the reaction CH3N(CH2)CH3* → CH3N(CH2)CH2* + H* on Pt(111) by RPBE//rev-vdW-DF2 -> ETS − EIS, with the adsorbed reactant as initial state 0.58 eV
the reaction BCl2* → BCl* + Cl* on Ni(111) by RPBE//rev-vdW-DF2 -> ETS − EIS, with the adsorbed reactant as initial state 0.10 eV
reaction cyclo[CH(Si)CHCHCHCH]* → (Cp)* + Si* on Si-terminated NiSi2(111) by optB88-vdW//rev-vdW-DF2 (remark: the same calculation in rev-vdW-DF2 missed its lab check) -> ETS − EIS, with the adsorbed reactant as initial state 0.81 eV
the reaction CHCHCHCHCH* → CHCHCCHCH* + H* on Mo(110) by optB88-vdW//rev-vdW-DF2 (remark: the same calculation in rev-vdW-DF2 missed its lab check) -> ETS − EIS, with the adsorbed reactant as initial state 0.48 eV
surface reaction HCN(a) → CH(a) + N(a) on Ir(111) at a pre-existing CH coverage of 5.8 nm⁻², simulation cell of 1.03 nm² in the surface plane by optB88-vdW//rev-vdW-DF2 (remark: the same calculation in rev-vdW-DF2 missed its lab check on clean surfaces' barriers) -> ETS − EIS, with the adsorbed reactant as initial state 1.46 eV, reverse barrier referenced to the products adsorbed separately 1.80 eV, Ea,app (from the gas-phase reactant) 0.57 eV, transition-state destabilisation relative to the clean surface, both energies referenced to the gas (positive = less stable) 0.91 eV
CNH2(a) → NH2(a) + C(a), NiSi(111), Ni/Si termination by r²SCAN+rVV10//rev-vdW-DF2 (remark: the same calculation in rev-vdW-DF2 missed its lab check) -> ETS − EIS, with the adsorbed reactant as initial state 0.91 eV
reaction Al(Me-amd)* → Al* + Me-amd* on Ru(0001), Me-amd: N,N'-dimethylacetamidinate by optB88-vdW//rev-vdW-DF2 (remark: the same calculation in rev-vdW-DF2 missed its lab check) -> ETS − EIS, with the adsorbed reactant as initial state 0.61 eV
CO* → C* + O* on CO-precovered Rh(111) (9.9 CO/nm²), simulation cell of 1.01 nm² in the surface plane by rev-vdW-DF2 (remark: this method missed its lab check on clean surfaces' barriers) -> ETS − EIS, with the adsorbed reactant as initial state 3.46 eV, reverse barrier referenced to the products adsorbed separately 1.72 eV, Ea,app (from the gas-phase reactant) 1.93 eV, transition-state destabilisation relative to the clean surface, both energies referenced to the gas (positive = less stable) 1.24 eV
decomposition CH3CH* → CH3C* + H* over Al-terminated γ-TiAl(110) by RPBE//rev-vdW-DF2 -> ETS − EIS, with the adsorbed reactant as initial state 0.45 eV
H loss from adsorbed cyclo[CCCHCHCH] to give adsorbed cyclo[CCCCHCH] and adsorbed H on Sc/Si-terminated ScSi(010) (axes ordered c < a < b) by RPBE//rev-vdW-DF2 (remark: the barrier may be too low, as DFT didn't follow the whole path) -> ETS − EIS, with the adsorbed reactant as initial state 1.43 eV
dissociation of adsorbed CH3CH2CH2 into CH3CH2CH* and H* on Al-terminated Al3Ti(110) by rev-vdW-DF2 (remark: this method missed its lab check) -> ETS − EIS, with the adsorbed reactant as initial state 1.00 eV
*CH3 → *CH2 + *H on the N/Ti-terminated TiN(100) facet by RPBE//rev-vdW-DF2 (remark: a much lower path may exist) -> ETS − EIS, with the adsorbed reactant as initial state 2.42 eV
*CH3CHCH2 → *CH3CCH2 + *H on the Al/Rh-terminated RhAl(110) facet by r²SCAN+rVV10//rev-vdW-DF2 (remark: the same calculation in rev-vdW-DF2 missed its lab check) -> ETS − EIS, with the adsorbed reactant as initial state 0.82 eV, Ea,app (from the gas-phase reactant) -0.37 eV
CH3CHCH(ads) → CH3CCH(ads) + H(ads) on Ni-terminated δ-Ni2Si(100) (axes b < a < c) by RPBE//rev-vdW-DF2 -> ETS − EIS, with the adsorbed reactant as initial state 1.20 eV
ligand dissociation over Si-terminated Mo3Si(110) (*Mo(CH3C(CH2)(CH3)N) → *Mo + *CH3C(CH2)(CH3)N) by rev-vdW-DF2 (remark: this method missed its lab check; the saddle has no imaginary mode on a rigid slab; an earlier saddle may be higher) -> ETS − EIS, with the adsorbed reactant as initial state 0.80 eV
the reaction Ta(NH2)(HF)F2* → Ta(NH2)F2* + HF* on N-terminated ε-TaN(10-11) by RPBE//rev-vdW-DF2 (remark: a reactant or product has no intact minimum; the top lies below the separated reactants or products) -> ETS − EIS, with the adsorbed reactant as initial state -0.01 eV
CH3NH* fragmentation step giving CH3* + NH* on an Cu(111) slab by optB88-vdW//rev-vdW-DF2 (remark: the same calculation in rev-vdW-DF2 missed its lab check) -> ETS − EIS, with the adsorbed reactant as initial state 1.68 eV
SiClF3(ads) → SiClF2(ads) + F(ads) on Si-terminated IrSi(011) (axes b < a < c) by optB88-vdW//rev-vdW-DF2 (remark: the same calculation in rev-vdW-DF2 missed its lab check) -> ETS − EIS, with the adsorbed reactant as initial state 0.71 eV, Ea,app (from the gas-phase reactant) 0.32 eV
Pt(CH2CHCH2)(ads) → Pt(CH2CHCH)(ads) + H(ads) on Si-terminated PtSi(011) (axes b < a < c) by RPBE//rev-vdW-DF2 (remark: the barrier may be too low, as DFT didn't follow the whole path) -> ETS − EIS, with the adsorbed reactant as initial state 1.07 eV
O loss from adsorbed MoO(NH3) to give Mo(NH3)* and O* on β-Mo2N(001) with Mo/N termination by rev-vdW-DF2 (remark: this method missed its lab check) -> ETS − EIS, with the adsorbed reactant as initial state 1.19 eV
reaction Al(Cp)* → Al* + (Cp)* on Al/Ir-terminated IrAl(110) by RPBE//rev-vdW-DF2 -> ETS − EIS, with the adsorbed reactant as initial state 1.74 eV, Ea,app (from the gas-phase reactant) -0.93 eV
SiHF* dissociation to SiH* + F* at the (110) surface of tungsten by RPBE//rev-vdW-DF2 -> ETS − EIS, with the adsorbed reactant as initial state 0.90 eV
the reaction AlCpCl* → AlCl* + (Cp)* on Al/Sc-terminated Al3Sc(111) by rev-vdW-DF2 (remark: this method missed its lab check) -> ETS − EIS, with the adsorbed reactant as initial state 0.35 eV
reaction TiCpCl2* → TiCpCl* + Cl* on Si-terminated C49-TiSi2(021) (axes a < c < b) by r²SCAN+rVV10//rev-vdW-DF2 (remark: the same calculation in rev-vdW-DF2 missed its lab check; the surface itself rearranges; a much lower path may exist) -> ETS − EIS, with the adsorbed reactant as initial state 1.01 eV